Calculations on C13H23BrO (P21) with r2SCAN+rVV10 yield an average electron effective mass of 2.00 mₑ.

Calculations on cubic MnCoRuAl (F-43m) with DFT-r2SCAN yield an elastic tensor component C11 of 279 GPa, an elastic tensor component C12 of 132 GPa and an elastic tensor component C44 of 150 GPa.

Calculations on monoclinic Cs2LiNp2S6 (C2/m) with r2SCAN+rVV10 yield an effective mass m_n* for electrons 4° away from the a axis of 2.2 mₑ, an electron effective mass along the b axis of 2.3 mₑ and an effective electron mass at 4° to the ab-plane normal of 11 mₑ.

With DFT-r2SCAN, we obtain for cubic YbAu (Pm-3m) a density of electronic states at ε_F of 0.98 per eV per atom.

Calculations on monoclinic CsReBr6 (C2/c) with DFT-HSE06 yield a calculated minimum direct band gap of 0.54 eV.

Calculations on triclinic gold(II) sulfate (P-1) with r2SCAN+rVV10 yield an average electron effective mass of 6.30 mₑ.

Calculations on hexagonal Pd6In2Te (P-62m) with DFT-r2SCAN yield a density of electronic states at ε_F of 0.22 per eV per atom.

With DFT-r2SCAN, we obtain for hexagonal Eu2Co12P7 (P-6) a plasma frequency ω_p of 1.40 eV, a root mean square (RMS) electron velocity on the Fermi surface of 1.53 ×10⁵ m/s, a ρ_0 × λ of 43.0 ×10⁻¹⁶ Ω m², a minimum plasma energy ħω_p of 1.00 eV, a Drude plasma energy (maximum over directions) of 1.98 eV and a product of bulk resistivity and mean free path (ρ_0λ) along the optimal axis of 23.7 ×10⁻¹⁶ Ω m².